Calculated properties

1. OH⁻-mediated Si–O bond scission in the SiO2 model cluster Si(OH)F2-OSiH3 in water, plus 3 explicit H2O, etchant conc. 1 M, proceeding associatively: DLPNO-CCSD(T)/CBS//B3LYP-D4 plus ωB97M-V/SMD solvation (remark: this method missed its lab check) Gibbs energy barrier at 25 °C (largest rise from the reactants or any minimum reached first) 64.2 kJ/mol, log10 of the Eyring rate per bond in s⁻¹ (25 °C, 1 mol/L of etchant) 1.6
2. gas-phase dissociation AlMe⁺ → Al + CH3⁺: ωB97M-V//ωB97X-D3(BJ) (remark: not checked against measurements) dissociation energy at 0 K 5.12 eV